First-principles data

Task: estimate the r2SCANh result for a neutral Cu-on-Ag antisite in Rb2AgCuBr4Cl2 (I4/mmm) (40-atom cell).
Answer: calculated widest gap near the Fermi level 2.747 eV

Q: What does DFT (r2SCAN) give for the (11-20) surface of CaZrO3 (R3c) (8.4 Å film)?
A: The ionization energy is 6.2 eV.

Task: estimate the MS-B86bl result for a film with its surfaces parallel to the (001) planes of Nb₈Pd (about 14 Å thick ({110} on the underlying cubic axes), with Zr for the outermost Nb).
Answer: work function 4.2 eV

Task: estimate the hybrid DFT (HSE06) result for the (001) face of CrGe₂LiO₆ (C2/c, no. 15) (10.2 Å film).
Answer: mean distance to the nearest neighbour 1.759 Å, distance between the film's outermost nuclei 9.573 Å and shortest distance between two atoms 1.674 Å

Q: What does DFT (r2SCAN) give for a zirconium-on-vanadium substitution (site 1 of 2) in MoSi₂V₅ (P-4m2, no. 115) (1 in 20)?
A: The lattice constant a is 4.742 Å, the lattice constant c is 4.760 Å, the mean distance from the doped site to its 14 nearest neighbours is 2.815 Å and the change in volume per atom is 2.300 %.

Q: What does DFT (r2SCAN) give for the (10-10) face of Br₃RbV (P6₃/mmc, no. 194) (19.0 Å film)?
A: The ionization energy is 3.5 eV.

Q: What does DFT (r2SCAN) give for a barium-on-calcium substitution in CaIn₂Pd₄Y (P-6m2, no. 187) (1 in 4)?
A: The density of states within about 0.4 eV of the Fermi level is 0.472 states/eV per atom.

Task: estimate the SevenNet-0 (machine-learned potential) result for the (110) face of FNiO₂ (C222₁, no. 20) (4.0 Å film).
Answer: surface energy 0.4 J/m2

Q: What does TM give for Fe₂Pd₅Pt₅ (C2/m, no. 12)?
A: The density of states within about 0.4 eV of the Fermi level is 0.942 states/eV per atom, the spin polarisation near the Fermi level is -14.14 % and the largest spin moment on one atom is 3.290 μB.

Task: estimate the r2SCAN+rVV10 result for the (11-20) face of S₃SnSr (R-3, no. 148) (13.6 Å film).
Answer: calculated smallest direct gap 1.772 eV

Q: What does hybrid DFT (HSE06) give for the (001) face of Ga₃Mg₂Pd₂ (C2/m, no. 12) (12.4 Å film) (remark: doubtful: it includes the strain energy of another functional's geometry)?
A: The surface energy is 1.3 J/m2.

Q: What does DFT (PBEsol) give for PPdSr (P2₁3, no. 198)?
A: The lowest optical phonon at the zone centre (negative if imaginary) is 80.78 cm⁻¹.

Q: What does DFT (PBEsol) give for K₄Sb₂Zn (R-3m, no. 166)?
A: The volume is 42 Å³/atom.

Q: What does hybrid DFT (HSE06) give for a neutral nickel vacancy (site 2 of 3) in Ni₂RhTa (Amm2, no. 38) (32-atom cell)?
A: The density of states within about 0.4 eV of the Fermi level is 0.293 states/eV per atom.

Q: What does r2SCAN+D3(BJ) give for the (10-10) face of As₂PdY₂ (P6₃mc, no. 186) (11.0 Å film)?
A: The surface energy is 1.8 J/m2.

Q: What does DFT (PBEsol) give for TiSbTe (Immm)?
A: The volume is 22 Å³/atom.